DFT results

| Crystal | Space group | System | Method | Remark | Result |
|---|---|---|---|---|---|
| Ba2RuPbS6 | P4/mmm | at 3 GPa | HSE06 | - | density of electronic states g(E) within roughly 0.2 eV on either side of the Fermi level 0.154 states/eV per atom; maximum site-projected spin moment 2.130 μB |
| GeBi2Sb2Te7 | P-3m1 | - | r2SCAN | - | computed energy band gap 0.4 eV |
| Hf3TiRh4Si4 | Cc | - | PET-OMAD-S (machine-learned potential) | - | volume per atom 15 A^3/atom |
| NaLiSc2S4 | P3m1 | biaxial ε_∥ = -4.5%, (0001) plane | sX-LDA | - | computed energy band gap 1.7 eV |
| BaYSi4 | P6/mmm | - | OFR2 | doubtful: it includes the strain energy of another functional's geometry | heat of formation -0.5 eV per atom |
| Pb2BO3Br | P321 | - | LAK | - | average electron effective mass 0.84 m_e |
| TiV5 | Cmmm | - | r2SCAN | - | computed energy band gap 0.0 eV |
| CuAlSiO4 | I-4 | - | r2SCAN | - | heat of formation -2.5 eV per atom |